Simulation summary

[r²SCAN+rVV10] noncrystalline SiO2 surface with 4.1 OH per 100 Å², etch step (*O)3SiF + NH3(g) → (*O)2SiF(NH2) + *OH (NH3 breaking the Si-O back bond), site: Si, initial bonds: F 1.58 Å, O 1.60 Å, O 1.61 Å, O 1.63 Å, bond broken: 1.61 Å, cell area: 1.45 nm² (remark: this method missed its lab check on barriers; a higher saddle may lie on the way; one patch of a glass that a learned potential made; one site of one small amorphous model; the reference surface relaxed to a lower form; the surface is metastable, as it has a lower form): E_act (adsorbed reactants → TS) = 1.09 eV, TS energy relative to isolated reactants = 0.39 eV, E_a (reverse) = 1.07 eV
[HSE06-D3(BJ)//r²SCAN+rVV10 with a ωB97M-V cluster correction] (2×1) Si(100) with Cl on every dimer atom, one each, etch step (*Si)2(*SiCl)Si• + IF5(g) → (*Si)2(*SiCl)SiF + IF4(g) (the dangling bond taking F from IF5), 1.18 nm² surface cell (remark: r2SCAN+rVV10 missed its lab check on barriers; semilocal DFT tends to lower or remove radicals' barriers): E(TS) − E(adsorbed state) = 0.36 eV, transition state energy with respect to the separated reactants = 0.09 eV